r2SCAN predicts that CeB4 (P4/mbm, no. 127) (spin polarisation off) has a bulk modulus K of 187 GPa. r²SCAN+rVV10 gives KBiZrS4 (P-1, no. 2) a formation energy per atom of -1.3 eV atom⁻¹.